Within PBEsol, Nb₃TaMo₄ (P4/mmm, no. 123) is found to have a room-temperature resistivity of 4.5 μΩ cm.
Ti2Ge (P4/nmm) was studied in r2SCAN, where its room-temperature resistivity equals 41.3 μΩ cm.
ZrPd2Sn (P63/mmc) was studied in PBEsol, where its room-temperature resistivity equals 40.8 μΩ cm.
TaSi (Immm, no. 71) was studied in PBEsol, where its room-temperature resistivity equals 29.2 μΩ cm.
Within PBEsol, TiNb₂Mo (F-43m, no. 216) is found to have a room-temperature resistivity of 24.0 μΩ cm.
LuB₂C₂ (P4/mbm, no. 127) was studied in r2SCAN, where its room-temperature resistivity equals 19.5 μΩ cm.
Within PBEsol, TiRu₃ (P6₃/mmc, no. 194) is found to have a room-temperature resistivity of 38.7 μΩ cm.
Ti4AgZn (P4/mmm) was studied in PBEsol, where its room-temperature resistivity equals 60.5 μΩ cm.
Ta3Ru (Pm-3n) was studied in r2SCAN, where its room-temperature resistivity equals 22.9 μΩ cm.
Within PBEsol, YScPdPt (Amm2, no. 38) is found to have a room-temperature resistivity of 20.8 μΩ cm.
Within PBEsol, Ti₃B₄ (Immm, no. 71) is found to have a room-temperature resistivity of 12.5 μΩ cm.
Mg₃Ir₂RhSi₃ (P-62m, no. 189) was studied in PBEsol, where its room-temperature resistivity equals 34.1 μΩ cm.
Within r2SCAN, W₄Cu (I4/mmm, no. 139) is found to have a room-temperature resistivity of 73.8 μΩ cm.
TaV₅ (Cmmm, no. 65) was studied in r2SCAN (remark: doubtful), where its room-temperature resistivity equals 49.0 μΩ cm.
NbZn₂Mg (P4/mmm, no. 123) (on the lattice of NbZn2Al) was studied in r2SCAN, where its room-temperature resistivity equals 13.1 μΩ cm.
Within r2SCAN, ZrNiB₄ (Cmmm, no. 65) is found to have a room-temperature resistivity of 26.9 μΩ cm.
Within r2SCAN, Cd₅Cu (Pmmm, no. 47) (on the lattice of Ag5Cu) is found to have a room-temperature resistivity of 4.3 μΩ cm.
Measurements on Mo (Im-3m) find a resistivity of 5.03 μΩ cm (bcc, 273 K). Within PBEsol, Mo is found to have a room-temperature resistivity of 5.3 μΩ cm.
Rh₂AgZn₃ (P4/mmm, no. 123) was studied in r2SCAN, where its room-temperature resistivity equals 6.0 μΩ cm.
Nb3C2 (R3m) (on the lattice of Zr3C2) was studied in PBEsol, where its room-temperature resistivity equals 50.6 μΩ cm.
Within PBEsol, MgZr₃Ti₂ (P4/mmm, no. 123) is found to have a room-temperature resistivity of 62.6 μΩ cm.
TiZn₂Ge (P4/mmm, no. 123) (on the lattice of HfZn2Ge) was studied in r2SCAN, where its room-temperature resistivity equals 14.8 μΩ cm.
Within PBEsol, GaAlNAs (R3m, no. 160) (+1.2% shear strain between [0001] and [11-20]) is found to have a room-temperature resistivity of 48.6 μΩ cm.
NbTaWMo (Cmm2, no. 35) was studied in r2SCAN, where its room-temperature resistivity equals 7.7 μΩ cm.